PBEsol ΔSCF on r2SCAN+rVV10 geometries predicts that a surface Zn atom (bonded to 3 O, and to Cl of the adsorbate; level with the adsorbate-free surface's top heavy atom; one of 2 alike) beside intact adsorbed HfCl4 on bare (101̄0) facet of hexagonal wurtzite ZnO (surface concentration Γ = 0.75 nm⁻²) (remark: its lab check passed, but had no case like this) has a core-level Zn 2p3/2 binding-energy shift (relative to the substrate's own line) of 0.33 eV.